Simulation summary

1. β-tetrabromosilane, (100) biaxial strain, ε = +1.5%: rev-vdW-DF2 hole conductivity effective mass (directional harmonic mean) 2.197 m₀, elastic strain energy 0.208 meV/atom, avg. in-plane stress (+ = tension) 0.229 GPa
2. SnBiInTe4, nanosheet, in-plane εxx = εyy = +1.5%: DFT-PBE hole conductivity effective mass (directional harmonic mean) 0.247 m₀, elastic strain energy 2.545 meV/atom, mean in-plane 2D stress (positive = tensile) 1.278 N/m
3. GaAl6P7 (R3m, #160), same cell size and shape as GaAl6As7: DFT-PBE hole conductivity effective mass (directional harmonic mean) 0.301 m₀
4. ordered Ge0.5Si0.5O2 (Cm, #8): DFT-PBE (remark: doubtful) hole conductivity effective mass (directional harmonic mean) 4.356 m₀
5. NaKNb2O6 (R3, #146): AM05 (remark: doubtful) hole conductivity effective mass (directional harmonic mean) 1.637 m₀
6. Li2Mg2NP (R3m, #160): DFT-PBEsol hole conductivity effective mass (directional harmonic mean) 0.363 m₀
7. β-bismuth monoiodide (C2/m, #12), +1% axial strain in the [100] direction: PBE+D3(BJ) hole conductivity effective mass (directional harmonic mean) 0.651 m₀, elastic strain energy 0.170 meV/atom, axial stress under uniaxial loading (tensile positive) 0.141 GPa
8. Bi2ScAlO6 (P4/mmm, #123): DFT-PBE (remark: doubtful) hole conductivity effective mass (directional harmonic mean) 1.570 m₀